Q: What does PBEsol give for Al3NP2 [P6_3mc] (at 2.5 GPa)?
A: The lowest zone-centre optic mode frequency (negative when imaginary) is 53.54 cm^-1.

Task: estimate the vdW-DF3-opt2 result for CuPt-ordered GaAlAs2 [R3m] (at 0.5 GPa).
Answer: atomic volume 23.1 Å3/atom

Task: estimate the OFR2 result for Bi2Zr3 [R-3m].
Answer: ΔEf -0.32 eV atom⁻¹

Task: estimate the PET-OMat-S (machine-learned potential) result for GdTaO4 [P2/c] (remark: without LO-TO splitting).
Answer: highest-frequency Γ mode without LO–TO splitting 780 cm^-1